Computed values

formula, symmetry, method, shortest interatomic distance d_min [Å]
Cu2ZnSnSeTe3, Cm, DFT-r2SCAN, 2.424